DFT results

## ScCuZrSe₄ (#74)
r2SCAN results
cell parameter a: 7.717 Å
b: 7.732 Å
c: 10.93 Å